crystal & symmetry & case & functional & isomer shift against Ru metal (Ru) [mm/s] & quadrupole coupling (Ru) [mm/s] & field gradient Vzz (Ru) [×10²¹ V/m²] & field gradient's asymmetry (Ru) \\
\hline
NbNiRuRh intermetallic & Pmmm, no. 47 & Mössbauer signal from 99Ru nuclei & r²SCAN & -0.02 & -0.39 & -5.05 & 0.79 \\